First-principles data

formula & space group & method & theoretical absorption onset relative to the band gap [eV] & direct-transition absorption onset at α = 10 × 10⁴ cm⁻¹ [eV] & direct contribution to the absorption coefficient at 589 nm [per μm] & theoretical maximum power conversion efficiency of a 0.5 μm thick solar cell from direct absorption [%] \\
\hline
VLiNa2Br6 & R3 & r2SCAN+U+rVV10 shifted to the HSE06 gap & 0.00 & 4.30 & 0.00 & 10.1 \\